InGaZnO4 (amorphous, low density, 5.53 g/cm³), Zn atom (bonded to 4 O; 3.77 Å from the defect) at interstitial H (charge -1; as a hydroxyl; nearest metals Zn at 2.3 Å, In at 2.5 Å, In at 2.6 Å, In at 3.0 Å and Ga at 3.5 Å) by r2SCAN meta-GGA (remark: such values missed their lab check; a learned potential made the glass; metals trap two of the electrons, and in HSE06 such forms are almost never as stable as charge +1; includes a lasting rearrangement of the glass) => ⁶⁷Zn quadrupolar coupling constant C_Q 42.4 MHz, quadrupolar asymmetry 0.29